Computed values

Q: What does DFT (LDA) give for TiIrAgAl6 (P4mm, tetragonal) (on the lattice of TiIrCuAl6)?
A: The calculated band-gap energy is 0.0 eV.